Computed values

r2SCAN meta-GGA gives VFe6Ge (P4/mmm) a bulk modulus B of 181 GPa. r2SCAN+rVV10 predicts that Y4Te3Se4 (C2/m) has a bulk modulus B of 51 GPa. r2SCAN meta-GGA gives Cs2Bi2O5 (P1) a bulk modulus B of 27 GPa. r2SCAN+rVV10 predicts that cubic K2SiF6 (Fm-3m) has a bulk modulus B of 29 GPa. r2SCAN meta-GGA predicts that Ni2Ta9S6 (P-62m) has a bulk modulus B of 141 GPa. r2SCAN meta-GGA predicts that RaZrO3 (Pm-3m) has a bulk modulus B of 160 GPa. r2SCAN+U predicts that orthorhombic CaVO3 (Pnma) has a bulk modulus B of 185 GPa. r2SCAN meta-GGA gives Gd2HfB4 (C2/m) a bulk modulus B of 112 GPa. r2SCAN meta-GGA gives CaPdHg5 (P4/mmm) a bulk modulus B of 49 GPa. r2SCAN+rVV10 gives paraelectric LiNbO3 (R-3c) a bulk modulus B of 164 GPa. When LiNbO3 (trigonal, R3c) is measured, the bulk modulus is 117.38 GPa (single crystal, 298 K, Hill average of single-crystal constants, adiabatic, ultrasonic pulse). r2SCAN meta-GGA gives Y4InTe3 (Cmmm) a bulk modulus B of 57 GPa. r2SCAN meta-GGA predicts that CaZrPd2 (Fm-3m) has a bulk modulus B of 105 GPa. r2SCAN meta-GGA predicts that CaLaCrVO6 (Pc) has a bulk modulus B of 192 GPa. r2SCAN meta-GGA predicts that USbSe4 (C2/m) has a bulk modulus B of 19 GPa. r2SCAN meta-GGA predicts that Y3InO6 (P1) has a bulk modulus B of 152 GPa. r2SCAN meta-GGA predicts that Ca8Y7Bi8AlSe32 (Cm) has a bulk modulus B of 38 GPa.